| formula | space group | case | functional | remark | result |
|---|---|---|---|---|---|
| 1T-HfS2 | P-3m1, #164 | Bi_S center | r2SCAN+rVV10 | the spin is unsure | μ_Bi in the PAW sphere at defect charge state q = +4 0.20 Bohr magnetons; μ_Bi in the PAW sphere at defect charge state q = +1 0.81 Bohr magnetons; μ_Bi in the PAW sphere at defect charge state q = 0 0.43 Bohr magnetons |
| nickel silicide Ni3Si | Pm-3m, #221 | Cd_Ni center, chemical-potential range limited by precipitation of the pure elements or by vacancies forming spontaneously, without other compounds as competing phases | r2SCAN meta-GGA | not checked against measurements | Cd impurity formation energy in the Ni-rich limit, referenced to bulk Cd 2.17 eV; Cd impurity formation energy in the Si-rich limit, referenced to bulk Cd 1.59 eV |
| F-43m AlP host with tellurium incorporated at 3.12% of the phosphorus lattice positions (7.6×10²⁰ cm⁻³) | - | neutral dopants arranged periodically, fixed undoped r2SCAN cell, without spin-orbit interaction | LAK on r2SCAN geometries | not checked against measurements | E_V(doped) − E_V(undoped) with the host cores aligned -0.037 eV; Bloch spectral weight of the VB edge 100 %; Te character of the VBM 3.8 %; host-core-aligned shift of the conduction band minimum (CBM) with doping -0.059 eV; spectral weight retained by the conduction band edge 99 %; percentage contribution of tellurium to the conduction band minimum (CBM) 2.6 % |
| amorphous In-Zn-O with In:Zn = 1:2 | - | O atom (bonded to 1 In and 3 Zn; 3.60 Å from the defect) at interstitial H (charge -1; as a hydroxyl; nearest metals Zn at 2.2 Å, Zn at 2.4 Å, Zn at 2.5 Å, In at 2.7 Å and In at 2.7 Å) | HSE06 on r2SCAN geometries | such values missed their lab check; a learned potential made the glass; metals trap two of the electrons, and in HSE06 such forms are almost never as stable as charge +1; includes a lasting rearrangement of the glass | electric quadrupole coupling constant C_Q of the O-17 nucleus -1.75 MHz |
| amorphous In-Ga-Zn oxide (In:Ga:Zn = 1:4:1) | - | O atom (neighbours Ga at 1.86 Å (which has 5 O), Ga at 1.86 Å (3 O); 3.15 Å from the defect) at an O vacancy (charge 0; the missing O was bonded to 3 Ga; nearest metals Ga at 1.5 Å, Ga at 1.7 Å, Ga at 2.5 Å, Ga at 3.3 Å and Ga at 3.5 Å) | r2SCAN with half a core hole | such values missed their lab check; a learned potential made the glass | shift in the O K-edge absorption threshold with respect to the same atom without the defect -0.77 eV; change in oxygen K-edge X-ray absorption centroid energy from that of the same atom without the defect -0.06 eV |
| hafnium zirconium oxide HfZrO4 | Pc, #7 | Si_Hf–La_Hf complex, polar orthorhombic phase, Hf and Zr in alternate (001) planes, charge 0, spin 1/2, about C1 symmetry, nucleus: Zr with 7 O at 2.05 to 2.26 Å, 2.26 Å from the atom with the most spin | r2SCAN on HSE06 geometries | a lower, rearranged state exists; the isotropic part is numerically unsure by about 3 MHz; the isotropic part lacks core polarization; in a test radical the isotropic part was over 25% off the all-electron value | a_iso(⁹¹Zr) 9.30 MHz |
| amorphous In-Ga-Zn-O (In:Ga:Zn = 1:3:6) | - | 7 In atoms, melt-quench model no. 5, without defects | r2SCAN with semicore states | such values missed their lab check, which had only other elements; a learned potential made the glass | site-averaged absolute value of C_Q for ¹¹⁵In (all In sites) 223 MHz; ¹¹⁵In QCC C_Q (mean magnitude over the 3 atoms with an oxygen coordination number of 5) 228 MHz; ¹¹⁵In QCC C_Q (mean magnitude over the 4 atoms with an oxygen coordination number of 6) 219 MHz |
| SiH3N(CH3)2 adsorbed on Si-terminated C54-TiSi2(111) precovered with 8.8 CH3 per nm² | - | 1.36 nm² cell | optB88-vdW//rev-vdW-DF2 | may include a further rebuilding of the surface; a rough estimate, and no saddle | adlayer penetration energy, referenced to the gas-phase molecule 1.04 eV |
| short-circuited MoN(0001)/ZrO2(001)/MoN(0001) capacitor with a polar Pca2_1 film and N-terminated electrodes | - | 8 cation layers thick, NiAs-type MoN strained to match the film, abrupt interfaces, single domain, polarization referenced to cubic fluorite | r2SCAN+rVV10 | the same calculation in HSE06 missed its lab check; the electrode is strained by up to 7.6%; an electrode reconstructed | hole Schottky barrier height with polarization pointing toward the interface 1.05 eV |
| polar Pca2₁ phase of ZrO2 with 6.25 cat.% Y and 6.25 cat.% Nb | - | biaxially strained (+2%) (001) film, single Zr28Y2Nb2O64 SQS, coherent polarization reversal by exchange of the polar and nonpolar spacer layers | r2SCAN+rVV10 | not checked against measurements | ΔE(reversed − initial), same dopant site occupancy -1.6 meV per formula unit; spontaneous polarization P_s (half the switched charge along c) 44.2 μC/cm² |
| CH2CHCH2(ads) → CH2CHCH(ads) + H(ads) on Ni-terminated δ-Ni2Si(100) (axes b < a < c), Si-precovered at 11.5 nm⁻² | - | cell cross-section 1.05 nm^2 | harmonic transition-state theory on optB88-vdW//rev-vdW-DF2 | the same calculation in rev-vdW-DF2 missed its lab check on clean surfaces' barriers; the surface itself rearranges; the barrier may be too high, as the path starts above the reactants' lowest state | log10 k_fwd (s⁻¹) at 200 °C -1.0; log10 k_fwd (s⁻¹) at 300 °C 1.6; log10 k_fwd (s⁻¹) at 400 °C 3.4 |
| amorphous Ga-Zn-O with Ga:Zn = 1:5 | - | O atom (bonded to 4 Zn; 3.18 Å from the defect) at an O vacancy holding two H (charge +2; as one H on metal and a hydroxyl; the missing O was bonded to 2 Ga and 1 Zn; nearest metals Ga at 1.7 Å, Zn at 2.0 Å, Ga at 2.9 Å, Zn at 3.0 Å and Ga at 3.3 Å) | r2SCAN meta-GGA | not checked against measurements; a learned potential made the glass; without the cell's charged background, about 0.2 eV higher per unit of positive charge; with the core hole its sign may differ | initial-state ΔBE(O 1s) vs. the O mean in the defect-free film 0.45 eV; O 1s binding energy shift in the initial-state approximation, relative to the same atom without the defect 0.16 eV |